Within HSE06 ΔSCF, an N atom (bonded to 3 Ga at 1.87 to 1.88 Å; 3.6 Å from the defect's centre; 0.8 Å into the Al0.25Ga0.75N from the interface at the N face (000-1) of Al0.25Ga0.75N) at a Si dangling bond (backed by three N) (charge 0; spin moment 1 μB; 1.0 Å into the amorphous Si3N4 from the interface at the N face (000-1) of Al0.25Ga0.75N) in a stack of Si3N4 on the polar faces of Al0.25Ga0.75N (remark: atoms' shifts narrowly missed their lab check; one small model of the interface; the mean of any spin-split line) is found to have a defect-induced shift in the N 1s binding energy of the same atom of 0.00 eV.
A surface N atom (bonded to 3 H and Ga; donating 3 H bonds to N; level with the surface's top heavy atom; one of 3 alike) of (3NH₂ + NH₃)/GaN(0001) with one adsorbate on each top-layer Ga was studied in r2SCAN ΔSCF on r2SCAN+rVV10 geometries (remark: its lab check passed, but had no case like this; the slab has an unscreened polarization field; the slab's own field lowers the top's lines by roughly 0.2 eV against the substrate's), where its N 1s binding energy shift relative to the substrate peak equals 2.83 eV and its initial-state contribution to the substrate-referenced nitrogen 1s binding-energy shift equals 1.23 eV.
An N atom (bonded to O, and to Ru of the surface) of intact adsorbed NO on bare (110) face of RuAl (surface concentration Γ = 1.00 nm⁻²) was studied in r2SCAN ΔSCF on r2SCAN+rVV10 geometries (remark: not checked against measurements; at best metastable, as a reacted form is lower), where its ΔBE(N 1s) vs. N bonded to 3 H in gas-phase NH₃, after adding the work function Φ of the adsorbate-free surface equals -0.41 eV, its initial-state (IS) shift of the N 1s core-electron binding energy from that of N attached to 3 H in gaseous NH₃, corrected by adding the adsorbate-free surface's work function equals 5.33 eV and its core-hole relaxation component of the nitrogen 1s binding energy shift relative to N bonded to 3 H in an isolated NH₃ molecule, vacuum-aligned by adding the work function of the adsorbate-free slab equals -5.74 eV.
Within RPBE ΔSCF on r2SCAN+rVV10 geometries, an N atom (in C8H24N4Ta; bonded to 2 C and Ta, and to Ti of the surface; one of 2 alike) of reacted Ta(NMe2)5 (split into C8H24N4Ta (on Si and Ti) and C2H6N (on Ti)) on clean C54 TiSi₂(001) surface (surface concentration Γ = 0.64 nm⁻²) (remark: not checked against measurements; the thin slab distorts; the surface is metastable, as it has a lower form; other products may be lower) is found to have a N 1s binding energy shift relative to the average over inequivalent N atoms bonded to 2 C and Ta in gas-phase Ta(NMe2)5, with the work function of the adsorbate-free surface added of -0.88 eV.
N_O–F_O in monoclinic ordered Hf₀.₅Zr₀.₅O₂ (space group Pc, no. 7) (polar orthorhombic phase, Hf and Zr in alternate (001) planes, charge +2, on the O site with 2 Hf at 2.04 to 2.13 Å and 1 Zr at 2.17 Å and the O site with 2 Zr at 2.04 to 2.16 Å and 1 Hf at 2.13 Å, atom: N with 1 O at 1.55 Å, 2 Zr at 2.16 to 2.17 Å and 1 Hf at 2.30 Å, part of the defect) was studied in PBEsol ΔSCF on r2SCAN geometries (remark: such values missed their lab check), where its N 1s XPS chemical shift vs. N on the O site (q = -1) equals 2.81 eV.
Within RPBE ΔSCF on r2SCAN+rVV10 geometries, an N atom (bonded to 2 C and Ta, and to Rh of the surface; one of 3 alike) of intact adsorbed Ta(NMe2)5 on bare (111)-oriented rhodium surface (surface concentration Γ = 1.01 nm⁻²) (remark: not checked against measurements; at best metastable, as a reacted form is lower) is found to have a core-level N 1s binding-energy shift (relative to N bonded to 2 C and Ta in gaseous Ta(NMe2)5, 1.45, 1.45 and 2.04 Å from its heavy neighbours, after adding the adsorbate-free surface's work function) of 0.60 eV.
An N atom (in C8H24N4Ta; bonded to 2 C and Ta, and to Mo of the surface; one of 3 alike) of the adsorbed product of the step Ta(NMe2)5 → Ta(NMe2)4* + NMe2* on bare (110)-oriented molybdenum surface (surface concentration Γ = 0.89 nm⁻²) was studied in RPBE ΔSCF on r2SCAN+rVV10 geometries (remark: not checked against measurements; the product may have lower forms), where its N 1s binding energy shift relative to the average over inequivalent N atoms bonded to 2 C and Ta in gas-phase Ta(NMe2)5, with the work function of the adsorbate-free surface added equals 0.83 eV.
An N atom (bonded to 2 C and Al, and to Al of the surface; one of 2 alike) of intact adsorbed Al(NMe2)3 on bare (110) face of NiAl (surface concentration Γ = 1.08 nm⁻²) was studied in RPBE ΔSCF on r2SCAN+rVV10 geometries (remark: not checked against measurements), where its core-level N 1s binding-energy shift (relative to N bonded to 2 C and Al in gaseous Al(NMe2)3, after adding the adsorbate-free surface's work function) equals -0.23 eV.
Within r2SCAN ΔSCF, V_N–B_Si in beta-N₄Si₃ (space group P6₃/m, no. 176) (charge +2, on the N site with 3 Si at 1.73 Å, atom: N with 1 B at 1.47 Å and 2 Si at 1.76 Å, 1.5 Å from the defect) (remark: such values missed their lab check) is found to have a N 1s binding energy shift with respect to the corresponding site in the pristine bulk of 1.09 eV, a N 1s XPS chemical shift vs. the mean of all nitrogen sites in the defect-free crystal of 1.19 eV, an initial-state N 1s binding-energy shift with respect to the corresponding site in the pristine crystal of 1.14 eV and a final-state term of the N 1s CLS (referenced to the equivalent site in the defect-free bulk) of -0.05 eV.
An N atom (bonded to C and N, and to W of the surface) of intact adsorbed 1,2,4-triazole on bare (110)-oriented tungsten surface (surface concentration Γ = 0.88 nm⁻²) was studied in r2SCAN ΔSCF on r2SCAN+rVV10 geometries (remark: not checked against measurements), where its core-level N 1s binding-energy shift (relative to N bonded to C and N in gaseous triazole, after adding the adsorbate-free surface's work function) equals -2.14 eV, its initial-state part of the N 1s shift (relative to N bonded to C and N in gaseous triazole, after adding the adsorbate-free surface's work function) equals 1.35 eV and its final-state (screening) part of the N 1s shift (relative to N bonded to C and N in gaseous triazole, after adding the adsorbate-free surface's work function) equals -3.49 eV.
An N atom (in C9H24HfN3; bonded to 2 C and Hf; one of 3 alike) of the adsorbed product of the step Ge-H* + Hf(NEtMe)4 → Ge-Hf(NEtMe)3* + HNEtMe on dimerized Ge(100) (2×1) with a monolayer of H, one on each dimer atom (surface concentration Γ = 0.78 nm⁻²) was studied in r2SCAN ΔSCF on r2SCAN+rVV10 geometries (remark: not checked against measurements; the product may have lower forms), where its N 1s core-level shift relative to N bonded to 2 C and one Hf in gas-phase Hf(NEtMe)4 equals -0.13 eV, its initial-state N 1s CLS (ref. N bound to 2 C and Hf in TEMAH gas) equals 1.19 eV and its relaxation contribution to the N 1s chemical shift, referenced to N bonded to 2 C and one Hf in the free Hf(NEtMe)4 molecule equals -1.32 eV.
Within PBEsol ΔSCF on r2SCAN+rVV10 geometries, an N atom (bonded to 2 H and C, and to Co of the surface) of intact adsorbed aniline on bare (0001)-oriented cobalt surface (surface concentration Γ = 1.19 nm⁻²) (remark: not checked against measurements) is found to have a core-level N 1s binding-energy shift (relative to N bonded to 2 H and C in gaseous aniline, after adding the adsorbate-free surface's work function) of 0.18 eV.
An N atom (in C9H24HfN3; bonded to 2 C and Hf; one of 2 alike) of the adsorbed product of the step O-H* + Hf(NEtMe)4 → O-Hf(NEtMe)3* + HNEtMe on hydroxylated monoclinic HfO₂(001) surface (7.6 bridging OH/nm²) (surface concentration Γ = 0.95 nm⁻²) was studied in r2SCAN ΔSCF on r2SCAN+rVV10 geometries (remark: not checked against measurements; the product may have lower forms), where its N 1s core-level shift relative to N bonded to 2 C and one Hf in gas-phase Hf(NEtMe)4 equals -0.45 eV, its initial-state N 1s CLS (ref. N bound to 2 C and Hf in TEMAH gas) equals 0.37 eV and its relaxation contribution to the N 1s chemical shift, referenced to N bonded to 2 C and one Hf in the free Hf(NEtMe)4 molecule equals -0.82 eV.
An N atom (in N2; bonded to N, and to Ru of the surface) of reacted N2O (split into N2 (on Ru) and O (on Ru)) on bare (0001)-oriented ruthenium surface (surface concentration Γ = 0.99 nm⁻²) was studied in RPBE ΔSCF on r2SCAN+rVV10 geometries (remark: not checked against measurements; other products may be lower), where its N 1s core-level shift vs. N-bonded N in gaseous N₂O (adsorbate-free surface work function added to the binding energy) equals -3.26 eV.
Within HSE06 ΔSCF on r2SCAN+rVV10 geometries, an N atom (in C2H6N; bonded to 2 C, and to Si of the surface) of reacted Ta(NMe2)5 (split into C6H18N3Ta (on Si) and 2 × C2H6N (on Si)) on bare Si(100) p(2×2) surface with tilted dimers (surface concentration Γ = 0.85 nm⁻²) (remark: not checked against measurements; other products may be lower) is found to have a core-level N 1s binding-energy shift (relative to N bonded to 2 C and Ta in gaseous Ta(NMe2)5, the mean over its unlike such atoms) of 0.49 eV.
Within PBEsol ΔSCF on HSE06 geometries, an N atom (bonded to 3 Si at 1.69 to 1.97 Å; 2.0 Å from the defect's centre; 0.6 Å into the amorphous Si3N4 from the interface) at a Si dangling bond (backed by three N) (charge -1; 2.5 Å into the amorphous Si3N4 from the interface) in a stack of SiO₂-on-Si₃N₄ structure (model no. 2) (remark: atoms' shifts narrowly missed their lab check; one small model of the interface) is found to have a N 1s chemical shift from the average binding energy in the bulk-like region of the amorphous Si₃N₄ in the absence of the defect of -1.11 eV, a nitrogen 1s chemical shift excluding final-state screening, referred to the average photoemission line inside the amorphous Si₃N₄ film without the defect of -1.05 eV and a N 1s binding energy shift arising from final-state effects, relative to the average line inside the amorphous Si₃N₄ in the absence of the defect of -0.06 eV.
An N atom (bonded to 1 N at 1.32 Å and 3 Ti at 1.93 to 2.00 Å; 2.5 Å from the defect's centre; 0.3 Å into the electrode from the electrode's outer plane) at interstitial O (2.3 Å into the electrode from the electrode's outer plane) in a stack of TiN(001)/m-HfO₂(010)/TiN(001) stack with 3.7 extra O atoms per nm² was studied in LAK ΔSCF on r2SCAN geometries (remark: atoms' shifts narrowly missed their lab check; one small model of the interface; includes a wider rearrangement of the stack; atoms move off their sites), where its defect-induced shift in the N 1s binding energy of the same atom equals 0.60 eV.
V_B–O_N in cubic BN (space group F-43m, no. 216) (charge -2, atom: N with 3 B at 1.46 to 1.47 Å, 1.7 Å from the defect) was studied in r2SCAN ΔSCF (remark: such values missed their lab check), where its N 1s XPS chemical shift relative to the defect-free host equals -3.63 eV, its initial-state term of ΔE_B(N 1s) (defective minus perfect crystal) equals -3.85 eV and its screening contribution to the N 1s binding-energy shift with respect to the pristine crystal equals 0.22 eV.
Within r2SCAN ΔSCF on r2SCAN+rVV10 geometries, an N atom (bonded to 2 H and N; donating an H bond to O) of intact adsorbed N2H4 on amorphous Al2O3 with 7.2 OH per nm² (coverage 0.90 per nm²) (remark: not checked against measurements; one small patch, and a learned potential made the glass; the surface is metastable, as it has a lower form) is found to have a BE(N 1s) − BE(N 1s, N bonded to 2 H and N in N₂H₄ gas) of 0.29 eV, a N 1s chemical shift in the initial-state approximation, referenced to nitrogen bonded to 2 H and one N in the free N₂H₄ molecule of 1.51 eV and a N 1s final-state shift vs. N with 2 H and one N as nearest neighbors in N₂H₄ vapor of -1.22 eV.
Within PBEsol ΔSCF on r2SCAN+rVV10 geometries, an N atom (in C6H18N3Sn; bonded to 2 C and Sn, and to Ir of the surface; one of 2 alike) of reacted Sn(NMe2)4 (split into C6H18N3Sn (on Ir) and C2H6N (on Ir)) on bare (111)-oriented iridium surface (surface concentration Γ = 0.98 nm⁻²) (remark: not checked against measurements; other products may be lower) is found to have a ΔBE(N 1s) relative to N bound to 2 C and Sn in TDMASn vapor after adding the pre-adsorption work function φ of 0.82 eV.
An N atom (bonded to 2 C and Hf, and to Si of the surface; one of 3 alike) of intact adsorbed HfCp(NMe2)3 on clean Si-Co-Si trilayer-terminated CoSi₂(111) (surface concentration Γ = 0.91 nm⁻²) was studied in RPBE ΔSCF on r2SCAN+rVV10 geometries (remark: not checked against measurements), where its N 1s binding energy shift with respect to N bound to 2 C and one Hf in gaseous CpHf(NMe2)3 after addition of the adsorbate-free surface's work function equals 1.53 eV.
Within r2SCAN ΔSCF on HSE06 geometries, an N atom (bonded to 1 Al at 1.87 Å and 3 Ga at 1.94 to 1.97 Å; 3.3 Å from the defect's centre; 6.1 Å into the Al0.25Ga0.75N from the interface at the N face (000-1) of Al0.25Ga0.75N) at an N vacancy (charge 0; spin moment 1 μB; 6.1 Å into the Al0.25Ga0.75N from the interface at the N face (000-1) of Al0.25Ga0.75N) in a stack of Al₂O₃/Al₀.₂₅Ga₀.₇₅N(0001) (remark: atoms' shifts narrowly missed their lab check; one small model of the interface; the glass has partly ordered; the mean of any spin-split line) is found to have a defect-induced shift in the N 1s binding energy of the same atom of -0.29 eV.
Within r2SCAN ΔSCF, C on Si's site next to N on O's site in α-quartz SiO2 (space group P3221) (charge -1, atom: N with 1 C at 1.32 Å and 1 Si at 1.63 Å, part of the defect) (remark: such values missed their lab check) is found to have a N 1s XPS chemical shift vs. N on the O site (q = -1) of 0.86 eV, an initial-state component of the N 1s XPS chemical shift, referenced to nitrogen substituting for oxygen in the -1 charge state of 0.70 eV and a final-state screening term in ΔE_B(N 1s) relative to N_O(q = -1) of 0.16 eV.
Within HSE06 ΔSCF on r2SCAN geometries, interstitial Al in wurtzite AlN (space group P63mc) (charge -1, atom: N with 5 Al at 1.80 to 2.07 Å, 1.8 Å from the defect) (remark: such values missed their lab check) is found to have a N 1s XPS chemical shift relative to the defect-free host of -0.93 eV.
Within PBEsol ΔSCF on HSE06 geometries, an N atom (bonded to 1 Al at 1.86 Å and 3 Ga at 1.96 to 1.99 Å; 2.4 Å from the defect's centre; 4.1 Å into the Al0.25Ga0.75N from the interface at the N face (000-1) of GaN) at interstitial H (charge -1; 5.4 Å into the Al0.25Ga0.75N from the interface at the N face (000-1) of GaN) in a stack of coherently strained Al₀.₂₅Ga₀.₇₅N on GaN(0001) (remark: atoms' shifts narrowly missed their lab check; one small model of the interface; the alloy is an ordered stand-in; includes this model's interface dipole) is found to have a ΔE_B(N 1s) with respect to the mean E_B inside the GaN without the defect of -0.64 eV, an initial-state N 1s CLS vs. the mean line of the defect-free GaN interior of -0.72 eV and a core-hole screening term in the nitrogen 1s photoemission shift from the mean line inside the GaN before the defect is introduced of 0.08 eV.
An N atom (in H7NSi3; bonded to 3 Si, and to Si of the surface) of reacted trisilylamine (split into H7NSi3 (on Ni and Si), H (on Si) and H (on Ni)) on bare NiSi(010), in the setting Pnma, whose b is the shortest axis (coverage 0.89 per nm²) was studied in RPBE ΔSCF on r2SCAN+rVV10 geometries (remark: not checked against measurements; the thin slab distorts; the surface is metastable, as it has a lower form; other products may be lower), where its ΔBE(N 1s) vs. N bonded to 3 Si in gas-phase SiH₃(NSi₂H₆), after adding the work function Φ of the adsorbate-free surface equals -0.89 eV.
Within HSE06 ΔSCF on r2SCAN+rVV10 geometries, an N atom (in C8H25HfN4; bonded to H, 2 C and Hf) of reacted Hf(NMe2)4 (turned into C8H25HfN4 (with H from the slab, on O and Ti)) on anatase TiO₂(001) hydroxylated to 4.7 terminal OH groups/nm² (surface concentration Γ = 0.78 nm⁻²) (remark: not checked against measurements; the real surface's full reconstruction is left out; other products may be lower) is found to have a N 1s BE shift from N attached to 2 C and one Hf in TDMAHf vapor of 2.18 eV.
An N atom (bonded to 2 C and Sn, and to Zn of the surface) of intact adsorbed Sn(NMe2)4 on clean a-InGaZnO₄ slab (surface concentration Γ = 0.86 nm⁻²) was studied in HSE06 ΔSCF on r2SCAN+rVV10 geometries (remark: not checked against measurements; one small patch, and a learned potential made the glass), where its N 1s CLS w.r.t. N coordinated to 2 C and 1 Sn in a free Sn(NMe2)4 molecule equals 1.35 eV.
Within RPBE ΔSCF on r2SCAN+rVV10 geometries, an N atom (in N2; bonded to N) of reacted N2O (split into N2 (on Ti) and O (on Ti)) on bare (100) face of TiN (surface concentration Γ = 0.86 nm⁻²) (remark: not checked against measurements; other products may be lower) is found to have a N 1s core-level shift vs. N-bonded N in gaseous N₂O (adsorbate-free surface work function added to the binding energy) of -6.05 eV.
Within r2SCAN ΔSCF on r2SCAN+rVV10 geometries, an N atom (bonded to 2 C, and to Si of the surface) of intact adsorbed pyridine on bare Si0.5Ge0.5(100), with buckled dimers (p(2×2)) (coverage 0.82 per nm²) (remark: not checked against measurements; one random arrangement of the alloy; less sure, as electrons probably drifted into a level that the hole pulls down) is found to have a core-level N 1s binding-energy shift (relative to N bonded to 2 C in gaseous pyridine) of 0.76 eV and a final-state (screening) part of the N 1s shift (relative to N bonded to 2 C in gaseous pyridine) of -2.74 eV.
Within r2SCAN ΔSCF on r2SCAN+rVV10 geometries, an N atom (in C2H6N; bonded to 2 C, and to In of the surface) of the adsorbed product of the step Hf(NMe2)4 → Hf(NMe2)3* + NMe2* on bare InP(110) (coverage 0.68 per nm²) (remark: not checked against measurements; the product may have lower forms) is found to have a N 1s BE shift from N attached to 2 C and one Hf in TDMAHf vapor of -1.11 eV, an initial-state component of the N 1s XPS chemical shift with respect to N bonded to 2 C and Hf in gaseous tetrakis(dimethylamido)hafnium of 0.56 eV and a screening contribution ΔE_scr to the N 1s XPS shift from N with 2 C and one Hf as nearest neighbours in Hf(NMe2)4 vapour of -1.67 eV.
An N atom (bonded to 2 Si at 1.74 to 1.76 Å and 1 Ga at 1.90 Å; 3.0 Å from the defect's centre; 1.1 Å into the amorphous Si3N4 from the interface at the Ga face (0001) of GaN) at an N vacancy (charge +1; 1.4 Å into the GaN from the interface at the Ga face (0001) of GaN) in a stack of Si₃N₄/GaN stack with interfaces on the polar GaN faces was studied in r2SCAN ΔSCF on HSE06 geometries (remark: atoms' shifts narrowly missed their lab check; one small model of the interface; includes this model's interface dipole), where its ΔE_B(N 1s) with respect to the mean E_B inside the GaN without the defect equals 0.28 eV.